Simulation summary

Formula & Symmetry & Case & Theory & Remark & Result \\
\hline
α-cristobalite SiO2(101) with 4.9 single silanols per nm² & - & band of the rock of CH3 bonded to N (the 2nd highest in wavenumber of 4 such; one mode per cell) at the reacting site after the step Hf-O-H* + SiH(NMe2)3 → Hf-O-SiH(NMe2)2* + HNMe2 (earlier: HfCl4 binds at O-H and loses Cl as HCl, then H2O replaces the grafted group's Cl with OH, releasing HCl (three times)), 1.6 nm² cell & rev-vdW-DF2 & such values missed their lab check in r2SCAN+rVV10; the product may have lower forms & vibrational frequency in the harmonic approximation 1229 cm^-1 \\
Si(100)-(2×1):H with one H bonded to each Si of every dimer & - & band of the Si-H stretch of SiH bonded to three Si (6 modes per cell) at the reacting site before the step Si-H* + Ru(EtCp)(dmpd) → Si-Ru(EtCp)* + Hdmpd (dmpd = 2,4-dimethylpentadienyl), 1.2 nm² per periodic cell & r2SCAN+rVV10 & - & mean harmonic wavenumber weighted by IR intensity 2158 cm^-1; anharmonic vibrational frequency in the Morse approximation 2077 cm^-1; harmonic frequency ω of the deuterated analog (D for H) 1552 cm^-1 \\
alpha-Al₂O₃ & R3̄c & complex formed by C incorporated on the O sublattice and Si incorporated on the Al sublattice (CO–SiAl), charge 0, C1 symmetry, local vibrational mode: the only one, mainly a stretch of Si-C & RPBE at r2SCAN's lattice & its lab check passed, but had no case like this & vibrational frequency in the harmonic approximation 1009 cm^-1 \\
clean Mo(110) & - & band of the Mo-C stretch of C bonded to three Mo, O and W (mixed with the skeletal bend at C bonded to O and W; skeletal bend at W bonded to five C and four Mo; the higher in wavenumber of 2 such; one mode per cell) at the reacting site after the step W(CO)6 → W(CO)5* + CO*, 1.1 nm² per periodic cell & rev-vdW-DF2 & such values missed their lab check in r2SCAN+rVV10; the product may have lower forms & vibrational frequency in the harmonic approximation 444 cm^-1 \\
Ir(111) surface with a (2×2) overlayer of O in fcc hollows at 0.25 ML coverage & - & band of the bend of OH bonded to two Ir (mixed with the bend of CH bonded to two C and Ru; the lower in wavenumber of 2 such; one mode per cell) at the reacting site after the step RuCp2 → C10H9Ru* + H* (RuCp2 dissociates at a C-H bond of a ring), 1.0 nm² per periodic cell & rev-vdW-DF2 & such values missed their lab check in r2SCAN+rVV10; the product may have lower forms & vibrational frequency in the harmonic approximation 768 cm^-1 \\
wurtzite GaN & - & complex formed by Mn incorporated on the Ga sublattice and Be at an interstitial site (Mn_{Ga}–Beᵢ), charge +1, Cs symmetry, local vibrational mode: the highest of 7 & HSE06 at r2SCAN's lattice & - & vibrational frequency in the harmonic approximation 870 cm^-1 \\
2H-WSe₂ & - & complex formed by O incorporated on the Se sublattice and P incorporated on the Se sublattice (OSe–PSe), 2H polytype, at the measured lattice, charge 0, C1 symmetry, local vibrational mode: the 3rd highest of 7 & hybrid DFT (HSE06) & - & vibrational frequency in the harmonic approximation 492 cm^-1 \\
amorphous InGaZnO₄ with 6.9 OH/nm² & - & band of the O-H stretch of hydrogen-bonded OH bonded to Ga and In (the lower in wavenumber of 2 such; one mode per cell) at the reacting site after the step O-H* + WF6 → O-WF5* + HF, 1.2 nm² per periodic cell & DFT (PBEsol) & such values missed their lab check in r2SCAN+rVV10; one small patch, and a learned potential made the glass; the product may have lower forms & vibrational frequency in the harmonic approximation 2998 cm^-1 \\
β-Si₃N₄(0001) with surface densities of 6.0 nm⁻² for OH and 6.0 nm⁻² for NH & - & band of the O-H stretch of hydrogen-bonded OH bonded to Si (4 modes per cell) at the reacting site before the step O-H* + Hf(NMe2)4 → O-Hf(NMe2)3* + HNMe2, 1.5 nm² per periodic cell & rev-vdW-DF2 & such values missed their lab check in r2SCAN+rVV10 & mean harmonic wavenumber weighted by IR intensity 3443 cm^-1 \\
clean Ru(0001) & - & band of the bend of SiH bonded to three Ru (the higher in wavenumber of 2 such; one mode per cell) at the reacting site after the step SiH3(NiPr2) → SiH3* + NiPr2*, 1.0 nm² per periodic cell & rev-vdW-DF2 & such values missed their lab check in r2SCAN+rVV10; the product may have lower forms & vibrational frequency in the harmonic approximation 579 cm^-1 \\
aminated monoclinic HfO₂(001) with surface densities of 3.8 bridging NH₂/nm² and 3.8 bridging OH/nm² & - & band of the O-H stretch of hydrogen-bonded OH bonded to two Hf (the higher in wavenumber of 2 such; one mode per cell) at the reacting site after the step N-H* + HfCl4 → N-HfCl3* + HCl, 1.1 nm² per periodic cell & rev-vdW-DF2 & such values missed their lab check in r2SCAN+rVV10; the product may have lower forms & vibrational frequency in the harmonic approximation 2763 cm^-1 \\
bare GaAs(110) surface with no adsorbates & - & band of the antisymmetric deformation of CH3 bonded to N (3 modes per cell) at the reacting site after the step SiMe3(NMe2) → SiMe3* + NMe2*, 1.4 nm² per periodic cell & rev-vdW-DF2 & the product may have lower forms & mean harmonic wavenumber weighted by IR intensity 1445 cm^-1 \\